Computed values

## RbZn2(HPO4)(PO4) (P-1), V on Zn's site, site 2i at 0.31 0.39 0.89
HSE06 results
double donor level (2+/+) above Ev: 1.11 eV
double donor level (2+/+) below Ec: 4.85 eV
donor level (+/0) above Ev: 3.88 eV
donor level (+/0) below Ec: 2.08 eV

## rutile TiO2 (No. 136), Nb_Ti–F_O center
HSE06 results
remark: sensitive to the host's soft mode
double donor level (2+/+) above Ev: 3.04 eV
double donor level (2+/+) below Ec: 0.34 eV
donor level (+/0) above Ev: 3.18 eV
donor level (+/0) below Ec: 0.20 eV

## InSbO4 (P21/c), Si on Sb's site
HSE06 results
double donor level (2+/+) above Ev: 0.00 eV
double donor level (2+/+) below Ec: 2.74 eV
donor level (+/0) above Ev: 0.97 eV
donor level (+/0) below Ec: 1.77 eV
acceptor level (0/−) above Ev: 1.06 eV
acceptor level (0/−) below Ec: 1.68 eV

## Mg1 Mo1 N2 (No. 194), V_Mo
r²SCAN with HSE06 band edges results
remark: further charges may be stable
double acceptor level (−/2−) above Ev: 0.36 eV
double acceptor level (−/2−) below Ec: 0.88 eV
triple acceptor level (2−/3−) above Ev: 0.92 eV
triple acceptor level (2−/3−) below Ec: 0.32 eV

## Ag1 In1 Se1 Te1 (No. 9), V_In
r²SCAN+rVV10 with HSE06 band edges results
donor level (+/0) above Ev: 0.25 eV
donor level (+/0) below Ec: 0.67 eV

## CdAlAsSe (R3m), Se on As's site
HSE06 results
donor level (+/0) above Ev: 1.99 eV
donor level (+/0) below Ec: 0.02 eV

## monoclinic ZrO2, Ta_Zr–Ca_Zr center
PBE0 results
double acceptor level (−/2−) above Ev: 5.34 eV

## Cu1 In1 Se3 Zr1 (No. 63), Zr_Cu
r²SCAN with HSE06 band edges results
remark: further charges may be stable
triple donor level (3+/2+) above Ev: 0.55 eV
triple donor level (3+/2+) below Ec: 0.24 eV
double donor level (2+/+) above Ev: 0.68 eV
double donor level (2+/+) below Ec: 0.11 eV
donor level (+/0) above Ev: 0.79 eV
donor level (+/0) below Ec: 0.00 eV

## F6 Ga1 Hg1 Tl1 (No. 149), Tl_Hg
HSE06 results
transition level (+/−) above Ev: 1.92 eV
transition level (+/−) below Ec: 1.97 eV

## Ba3GeO5 (I4/mcm), O vacancy, site 4c at 0 0 0
r²SCAN with HSE06 band edges results
remark: further charges may be stable; The perfect crystal gains by a distortion that a defect or a carrier set off in another calculation, so it is probably unstable at 0 K, and these numbers are for the undistorted form
double donor level (2+/+) above Ev: 2.74 eV
double donor level (2+/+) below Ec: 1.81 eV
donor level (+/0) above Ev: 3.95 eV
donor level (+/0) below Ec: 0.60 eV

## wurtzite ZnO (P63mc), In on Zn's site next to Sn on Zn's site
PBE0 results
triple donor level (3+/2+) above Ev: 2.32 eV
double donor level (2+/+) above Ev: 2.34 eV

## As1 Cd2 Cl2 (No. 14), F_Cl, 4e Wyckoff site, (x, y, z) = (0.24, 0.53, 0.69)
r²SCAN+rVV10 with HSE06 band edges results
remark: further charges may be stable
transition level (0/2−) above Ev: 1.62 eV
transition level (0/2−) below Ec: 0.28 eV

## Ba1 F8 Sr3 (No. 221), K_Ba
r²SCAN with HSE06 band edges results
remark: further charges may be stable
acceptor level (0/−) above Ev: 2.41 eV
acceptor level (0/−) below Ec: 6.21 eV

## H6 Na2 Pt1 (No. 225), Ag_Na
r²SCAN with HSE06 band edges results
donor level (+/0) above Ev: 1.23 eV
donor level (+/0) below Ec: 3.37 eV

## F1 S1 Tb1 (No. 129), V_S
HSE06 results
remark: further charges may be stable; 4f levels left out
double donor level (2+/+) above Ev: 2.08 eV
double donor level (2+/+) below Ec: 0.09 eV
donor level (+/0) above Ev: 2.15 eV
donor level (+/0) below Ec: 0.02 eV

## Sc2TeSe2 (Immm), N on Se's site
HSE06 results
acceptor level (0/−) above Ev: 0.00 eV
acceptor level (0/−) below Ec: 1.34 eV